InGaZnO4 (amorphous, low density, 5.24 g/cm³), O atom (bonded to 1 In, 1 Ga and 1 Zn; 3.61 Å from the defect) at an O vacancy holding two H (charge 0; as two H on metals; the missing O was bonded to 2 In and 2 Zn; nearest metals Zn at 2.1 Å, In at 2.2 Å, Zn at 2.6 Å, In at 3.2 Å and Ga at 3.4 Å)
functional: LAK on r²SCAN geometries
remark: such values missed their lab check; a learned potential made the glass; includes a lasting rearrangement of the glass
¹⁷O quadrupole coupling constant (C_Q): 4.74 MHz